{"formula": "V3WRh8", "sg": "C2/m", "xc": "r2SCAN", "calculated density [g/cm³]": 11.65, "average nearest-neighbor distance [Å]": 2.608, "lattice constant a [Å]": 7.685, "lattice constant b [Å]": 7.699, "c [Å]": 5.911, "conventional unit-cell parameter β [degrees]": 108.9}
{"formula": "Ga3Al2AsP3Sb", "sg": "C2, monoclinic", "xc": "HSE06", "calculated density [g/cm³]": 4.082, "average nearest-neighbor distance [Å]": 2.415, "lattice constant a [Å]": 5.643, "lattice constant b [Å]": 28.25, "c [Å]": 5.643, "conventional unit-cell parameter β [degrees]": 90.03}